DFT results

Q: What does DD-PBE0 on HSE06 geometries give for Na on In's site in bixbyite In2O3 (Ia-3) (charge -1, spin 1/2, on the In site with 6 O at a mean 2.18 Å, about C1 symmetry, nucleus: In with 6 O at 2.13 to 2.25 Å, 2.22 Å from the atom with the most spin) (remark: this charge is never the stable one)?
A: The C_Q(¹¹⁵In) is 189 MHz and the ∫(ρ↑ − ρ↓) dV over the atom's Voronoi cell is -0.007 electrons.

Q: What does DD-PBE0 on HSE06 geometries give for the point defect Zn_In in indium gallium zinc oxide (InGaZnO4) (P2/m) (Ga and Zn ordered in rows, charge +1, spin 1, on the In site with 6 O at a mean 2.19 Å, about Cs symmetry, nucleus: In with 6 O at 2.14 to 2.22 Å, 2.19 Å from the atom with the most spin, mean of 2 alike)?
A: The C_Q(¹¹⁵In) is 188 MHz and the ∫(ρ↑ − ρ↓) dV over the atom's Voronoi cell is -0.010 electrons.